[r2SCAN ΔSCF on r2SCAN+rVV10 geometries] dried amorphous SiO2, with strained, exposed Si and 1.4 free OH per nm², C atom (in CO2; bonded to 2 O, and to O of the surface) of reacted CO2 (inserted into a surface Si-O bond), coverage 0.69 per nm² (remark: not checked against measurements; one small patch, and a learned potential made the glass; the surface is metastable, as it has a lower form; other products may be lower): C 1s XPS shift due to initial-state effects, relative to C with 2 bonded O neighbors in CO2 vapor = 0.76 eV
[DFT (r2SCAN)] InGaZnO4 (amorphous, quench rate = 3 K/ps), In atom (with a share of the trapped electrons; neighbours O at 2.17, 2.25, 2.26, 2.26 and 2.63 Å; nearest metal Ga at 2.62 Å; 1.76 Å from the defect) at an O vacancy (charge 0; the missing O was bonded to 2 In and 1 Ga; nearest metals Ga at 1.5 Å, In at 1.8 Å, In at 2.4 Å, Zn at 3.2 Å and Zn at 3.2 Å) (remark: such values missed their lab check, which had only other elements; a learned potential made the glass): ¹¹⁵In nuclear quadrupole coupling constant (C_Q) = 220 MHz, asymmetry parameter of the nuclear quadrupole interaction = 0.61